{"formula": "Y2NiAl8", "sg": "P4/mmm", "case": "neutral Y vacancy, 33-atom cell", "xc": "r2SCAN", "density of states N(E) averaged over approximately EF ± 0.4 eV [states/eV per atom]": 0.292}
{"formula": "Zr2PdSb3", "sg": "#115", "case": "neutral antimony vacancy (V_Sb) (5-fold site), 24-atom cell", "xc": "LDA", "density of states N(E) averaged over approximately EF ± 0.4 eV [states/eV per atom]": 0.604}
{"formula": "AgNiTe2", "sg": "R-3m", "xc": "PBEsol", "density of states N(E) averaged over approximately EF ± 0.4 eV [states/eV per atom]": 0.540}
{"formula": "MnRuFeGa", "sg": "#160", "xc": "PBEsol", "density of states N(E) averaged over approximately EF ± 0.4 eV [states/eV per atom]": 0.621, "largest local spin magnetic moment μ_spin [Bohr magnetons]": 2.402}
{"formula": "Hf2Ta3Nb2C7", "sg": "#107", "xc": "HSEsol", "density of states N(E) averaged over approximately EF ± 0.4 eV [states/eV per atom]": 0.241}
{"formula": "CaIn5O8", "sg": "#216", "case": "neutral calcium vacancy (V_Ca), 56-atom cell", "xc": "PBEsol", "density of states N(E) averaged over approximately EF ± 0.4 eV [states/eV per atom]": 0.041}
{"formula": "Nb4IrPd3Si4", "sg": "#6", "case": "aluminum-for-silicon substitution (Al_Si) (site 4 of 4), 1 in 8", "xc": "HSE06", "density of states N(E) averaged over approximately EF ± 0.4 eV [states/eV per atom]": 0.364}
{"formula": "NiCu2Al", "sg": "#123", "case": "mercury-for-aluminum substitution (Hg_Al), 1 in 8", "xc": "HISS", "density of states N(E) averaged over approximately EF ± 0.4 eV [states/eV per atom]": 0.294}
{"formula": "ScRuGa5", "sg": "P4/mmm", "case": "neutral O interstitial, 28-atom cell", "xc": "mBEEF", "density of states N(E) averaged over approximately EF ± 0.4 eV [states/eV per atom]": 0.347}
{"formula": "ScTaRuIr", "sg": "#216", "case": "zirconium-for-tantalum substitution (Zr_Ta), 1 in 8", "xc": "rMS-RPBEl", "density of states N(E) averaged over approximately EF ± 0.4 eV [states/eV per atom]": 0.802}
{"formula": "MgTiPt6", "sg": "#123", "case": "neutral magnesium vacancy (V_Mg), 32-atom cell", "xc": "OFR2", "density of states N(E) averaged over approximately EF ± 0.4 eV [states/eV per atom]": 0.685}
{"formula": "D019 WCo3", "sg": "#194", "case": "magnesium-for-cobalt substitution (Mg_Co), 1 in 18", "xc": "HISS", "remark": "doubtful: the cells may be in different spin or electronic states, so their differences needn't come from the stated change", "density of states N(E) averaged over approximately EF ± 0.4 eV [states/eV per atom]": 0.378, "near-EF spin polarization [%]": 28.24}